First-principles data

r²SCAN predicts that Ba₂PdGa₃Ge₄ in P4̄m2 has a volume per atom of 22.3 Å3/atom. HSE06 predicts that Cd₃TeS₂ in Fdd2 has a calculated smallest direct band-gap energy Eg,dir of 1.67 eV, a bandgap calculated with spin–orbit coupling (SOC) of 1.56 eV and a calculated minimum vertical band gap in the presence of SOC of 1.56 eV. r²SCAN predicts that GdDyO2(OH)2 in Pm has a hole mass along the a-axis of 1.2 m_0, an effective mass of holes in the b direction of 1.6 m_0 and a hole effective mass perpendicular to the ab plane of 12 m_0. r2SCAN + spin-orbit coupling predicts that CsAcSnS₄ in P2₁/m has a spin-orbit-induced spin splitting in the valence band of 0.00 meV, a valence-band linear Rashba/Dresselhaus spin-splitting coefficient of 0.00 eV Å, a conduction-band spin splitting of 0.00 meV and a conduction-band spin-splitting constant α of 0.00 eV Å. r²SCAN gives YScGeO₅ in C2/c an EFG Vzz (Ge) of 3.08 ×10²¹ V/m², a Ge-site field-gradient asymmetry parameter of 0.57, a Ge quadrupolar coupling magnitude of 14.6 MHz and a highest pure quadrupole resonance frequency of germanium of 2.37 MHz. r²SCAN gives Zr₅Mn₄Al in Pmmm a max. atomic-sphere spin moment ms of 3.71 μB. r²SCAN predicts that BaB₂C₂ in P4/mbm has an elastic shear modulus of 84.5 GPa, a modulus of elasticity in tension of 207 GPa, a transverse contraction ratio of 0.23, a density of 4.57 g/cm^3, an incompressibility K of 114 GPa and a universal elastic anisotropy (AU) of 1.6. r2SCAN+U gives LiNiPdF6 in P42nm an in-plane electron effective mass m*ab of 7.6 m_0 and an effective electron mass in the c direction of 18 m_0. r2SCAN+rVV10 shifted to the HSE06 gap gives PbInBr₂F in Pmmn a refractive index along the a axis at 589 nm of 2.42, a nb(589 nm) of 2.47 and an index of refraction for c-polarized light (589 nm) of 2.30. r²SCAN gives Mg2Ir6B in Fm-3m a B0 of 253 GPa. r²SCAN gives Sr₂MgPt₂ in Immm an absorptive part of the interband relative permittivity at 3 eV of 7.9 and an absorptive part of the interband relative permittivity at 5 eV of 4.9. r²SCAN predicts that TaFeGa in Imma has a Bader volume averaged over Ta sites of 16.0 Å3, a Bader volume averaged over Fe sites of 12.8 Å3 and a Bader volume averaged over Ga sites of 13.8 Å3. r²SCAN predicts that In₇Ga₂ in P3̄1m has a Ga 4p electron count per atom (filled states) of 1.9 and a Ga 4p-band center vs. EF (occupied states) of -3.21 eV. r2SCAN+rVV10 gives Ti₃IrS₈ in R3̄m an EFG Vzz (Ti) of -2.84 ×10²¹ V/m², a Ti-site field-gradient asymmetry parameter of 0.81, a Ti quadrupolar coupling magnitude of 16.9 MHz and a highest pure quadrupole resonance frequency of titanium of 3.38 MHz. r2SCAN+rVV10 gives CsAg2YCl6 in R3 an n-type DOS effective mass of 0.42 m_0, an effective density of states in the conduction band at room temperature of 6.9e+18 cm^-3, an energy separation between the two lowest conduction bands of 1.02 eV, an effective mass of a hole (m*h) of 1.9 m_0, a DOS effective mass m*_DOS (holes) of 6.0 m_0 and a valence-band effective DOS at room temperature of 3.7e+20 cm^-3. r2SCAN + spin-orbit coupling gives BaTh(PO₄)₂ in C2/c a spin-orbit-induced spin splitting in the valence band of 0.00 meV, a valence-band linear Rashba/Dresselhaus spin-splitting coefficient of 0.00 eV Å, a conduction-band spin splitting of 0.00 meV and a conduction-band spin-splitting constant α of 0.00 eV Å.